Calculated properties

Formula	Symmetry	Case	Theory	Remark	Lowest principal value of the saddle's elastic dipole less the ground state's orientation average (positive if it expands the crystal) [eV]	Middle principal value of the saddle's elastic dipole less the ground state's orientation average (positive if it expands the crystal) [eV]	Highest principal value of the saddle's elastic dipole less the ground state's orientation average (positive if it expands the crystal) [eV]
Nb	-	vacancy-assisted diffusion of substitutional Al on Nb sites, path: the lowest for long-range travel	r2SCAN	a rival form or path lies close; an unconfirmed saddle; the same calculation in PBEsol missed its lab check	-3.0	3.9	3.9
zinc-blende GaAs	F-43m	P migration by the vacancy mechanism, path: the lowest for long-range travel, on As's site, paired with a vacancy of As, charge -1	PBEsol	the same calculation in r2SCAN missed its lab check	-5.2	4.4	12.4
zinc blende SiC	-	vacancy-assisted diffusion of substitutional O on C sites, path: the lowest for long-range travel, charge +2	r2SCAN	a rival form or path lies close; not checked against measurements	-14.8	14.8	20.3
fcc Ir	Fm-3m	Re migration by the vacancy mechanism, path: the lowest for long-range travel, on Ir's site, paired with a vacancy of Ir	r2SCAN	a rival form or path lies close; the same calculation in PBEsol missed its lab check	0.2	6.2	21.1
monoclinic HfO2	P21/c	W migration by the interstitial mechanism, path: the lowest for long-range travel along one line, charge +2	HSE06	a change of spin could lower the barrier; a rival form or path lies close; not checked against measurements	1.4	11.3	16.9
monoclinic Ga2O3	-	migration of the Zn interstitial, path: the lowest for long-range travel along one line, charge +2	r2SCAN	a rival form or path lies close; an unconfirmed saddle; not checked against measurements	-14.5	-2.6	4.5
alpha-Ti	P63/mmc	W migration by the vacancy mechanism, path: the lowest for long-range travel within one plane, on Ti's site, paired with a vacancy of Ti	RPBE	a rival form or path lies close; the same calculation in PBEsol missed its lab check	-4.7	-3.5	5.0
Si	-	migration of the Ni interstitial, path: the lowest for long-range travel, charge 0	HSE06	a rival form or path lies close; the same calculation in r2SCAN missed its lab check	-3.0	-2.2	-2.0
diamond (C)	-	migration of the Zr interstitial, path: the lowest for long-range travel, charge 0	PBEsol	depends on the cell's size; the same calculation in r2SCAN missed its lab check	-28.5	-23.6	44.9
rutile GeO2	-	migration of the C interstitial, path: the lowest for long-range travel, charge +2	HSE06	not checked against measurements	-3.5	-0.1	12.8
monoclinic ZrO2	P2_1/c, monoclinic	vacancy-assisted diffusion of substitutional Ta on Zr sites, path: the lowest for long-range travel along one line, charge -3	r2SCAN	a rival form or path lies close; not checked against measurements	-16.0	-1.2	8.2
Rh	Fm-3m	Ag migration by the vacancy mechanism, path: the lowest for long-range travel, on Rh's site, paired with a vacancy of Rh	r2SCAN	the same calculation in PBEsol missed its lab check	-1.3	3.1	13.6
bixbyite In2O3	Ia-3	Be migration by the vacancy mechanism, path: the lowest for long-range travel, on In's site, paired with a vacancy of In, charge -4	r2SCAN	the pair may not be bound; a rival form or path lies close; not checked against measurements	-4.4	-1.4	8.7
c-BN	-	migration of the Na interstitial, path: the lowest for long-range travel, charge +1	HSE06	not checked against measurements	-20.4	23.4	23.4
quartz (SiO2)	P3_221, trigonal	migration of the B interstitial, path: the lowest for long-range travel along one line, charge +3	PBEsol	a rival form or path lies close; not checked against measurements	-4.3	-1.5	2.1
cubic Sc2O3	Ia-3	N migration by the vacancy mechanism, path: the lowest for long-range travel, on O's site, paired with a vacancy of O, charge +1	PBEsol	a rival form or path lies close; not checked against measurements	-0.6	3.4	10.2
rock-salt TiC	Fm-3m	N migration by the vacancy mechanism, path: the lowest for long-range travel, on C's site, paired with a vacancy of C	RPBE	a rival form or path lies close; not checked against measurements	6.2	9.2	23.0
W	-	migration of the N interstitial, path: the lowest for long-range travel	r2SCAN	the same calculation in PBEsol missed its lab check	-1.6	5.3	5.3
Al1 N1	-	migration of the Ga interstitial, path: the lowest for long-range travel within one plane, charge +3	HSE06	a rival form or path lies close; not checked against measurements	2.2	6.0	12.9
Ga1 P1	-	migration of the B interstitial, path: the lowest for long-range travel, charge +1	r2SCAN	not checked against measurements	-6.0	-2.0	0.3
Hf1 O4 Zr1	Pc, monoclinic	migration of the P interstitial, an ordered alloy, path: the lowest for long-range travel along one line, charge -1	r2SCAN	a rival form or path lies close; not checked against measurements	-10.6	0.9	19.5
Cu	-	vacancy-assisted diffusion of substitutional Mn on Cu sites, path: the lowest for long-range travel	r2SCAN	a rival form or path lies close; the same calculation in PBEsol missed its lab check	-1.0	0.2	5.9
Ge	-	migration of the Mg interstitial, path: the lowest for long-range travel, charge +2	PBEsol	the same calculation in r2SCAN missed its lab check	-1.0	3.8	3.8
hexagonal La2O3	P-3m1, trigonal	migration of the P interstitial, path: the lowest for long-range travel within one plane, charge -1	PBEsol	not checked against measurements	-11.3	-6.1	11.4
anatase TiO2	I41/amd	Zr migration by the interstitial mechanism, path: the lowest for long-range travel, charge +4	HSE06	not checked against measurements	-14.5	-3.4	6.5
Ru	-	vacancy-assisted diffusion of substitutional Ta on Ru sites, path: the lowest for long-range travel	r2SCAN	a rival form or path lies close; the same calculation in PBEsol missed its lab check	1.4	6.6	11.0
rock-salt TaC	Fm-3m	O migration by the interstitial mechanism, path: the lowest for long-range travel	RPBE	not checked against measurements	-2.8	-0.7	-0.7
Au	-	vacancy-assisted diffusion of substitutional Mn on Au sites, path: the lowest for long-range travel	r2SCAN	a rival form or path lies close; the same calculation in PBEsol missed its lab check	1.5	1.7	6.3
alpha-Al2O3	R-3c	Y migration by the vacancy mechanism, path: the lowest for long-range travel, on Al's site, paired with a vacancy of Al, charge -3	r2SCAN	a rival form or path lies close; not checked against measurements	-13.0	11.4	26.7
bcc Ta	-	migration of the C interstitial, path: the lowest for long-range travel	RPBE	the same calculation in PBEsol missed its lab check	-3.3	3.8	3.8
Mg1 O1	-	vacancy-assisted diffusion of substitutional N on O sites, path: the lowest for long-range travel, charge +1	PBEsol	a rival form or path lies close; not checked against measurements	-6.6	-0.3	17.4
fluorite-type CoSi2	Fm-3m, cubic	vacancy-assisted diffusion of substitutional Mg on Co sites, path: the lowest for long-range travel	PBEsol	not checked against measurements	0.0	6.1	8.7